{"compound": "Sc6InAlC2", "space_group": "P4/mmm", "system": "Ti substituting for Sc (site 3 of 3), 1 in 18", "method": "PET-OMAD-S (machine-learned potential)", "substitutional energy [eV]": 0.2}
{"compound": "RuIr2Si6", "space_group": "P-3m1", "system": "neutral Ru-on-Si antisite (next to 4 Ir), 36-atom cell", "method": "GGA-PBEsol", "electronic DOS in a window of about ±0.4 eV centered on the Fermi energy [states/eV per atom]": 0.438}
{"compound": "CsCl-type cesium auride (110)", "space_group": "Pm-3m, #221", "system": "6.2 Å film", "expt.": "bulk CsAu (CsCl type, Pm-3m): optical gap 2.6 eV (298 K)", "method": "GGA-PBEsol", "calculated energy gap [eV]": 1.8}
{"compound": "Cd1 Cu1 Hf1 O6 Sn1", "space_group": "R3, #146", "method": "revPBE", "net magnetic moment μ [μ_B/atom]": 0.1}